formula & space group & case & method & remark & isotropic part of the ²⁹Si hyperfine tensor [MHz] & ²⁹Si anisotropic hyperfine parameter b (with A∥ = a + 2b) [MHz] \\
\hline
diamond cubic silicon & - & $\mathrm{Cd_{Si}}$, charge +1, spin 3/2, about Td symmetry, nucleus: Si with 4 Si at 2.35 Å, 7.72 Å from the atom with the most spin, mean of 12 alike & DFT-HSE06 & the isotropic part lacks core polarization & -1.60 & -0.79 \\
sinoite (disilicon dinitride oxide) & - & $\mathrm{V_{N}}$, charge -2, spin 1/2, about C1 symmetry, nucleus: Si with 1 O at 1.72 Å, 2 N at 1.88 to 1.98 Å and 2 Si at 2.36 to 2.37 Å, with the most spin & DFT-HSE06 & the isotropic part lacks core polarization & -432 & -23.6 \\
α-quartz SiO2 & P3221 & C on Si's site next to a vacancy of Si, charge -3, spin 1/2, about C1 symmetry, nucleus: Si with 4 O at 1.60 to 1.64 Å, 1.6 Å from the atom with the most spin & r2SCAN on HSE06 geometries & HSE06, which gave the structure, may spread the hole too far; the isotropic part lacks core polarization & 32.4 & -2.30 \\
β-Si3N4 & P63/m & Zr on Si's site, charge -1, spin 1/2, about Cs symmetry, nucleus: Si with 4 N at 1.65 to 1.75 Å, 3.06 Å from the atom with the most spin, mean of 2 alike & DFT-HSE06 & the isotropic part lacks core polarization & -51.8 & -2.63 \\
4H-silicon carbide & - & $\mathrm{Ni_{Si}}$, 4H polytype, charge -1, spin 3/2, on the hexagonal site of Si, about C3v symmetry, nucleus: Si with 4 C at 1.88 to 1.89 Å, 6.17 Å from the atom with the most spin, mean of 3 alike & PBEsol on HSE06 geometries & the isotropic part lacks core polarization & -1.79 & -0.16 \\